DFT results

Ta2Ba2O7 (Cmcm) / r2SCAN / calculated density: 7.64 g cm⁻³ / decomposition energy (negative if stable): 14 meV/atom / E_coh per atom: 6.92 eV atom⁻¹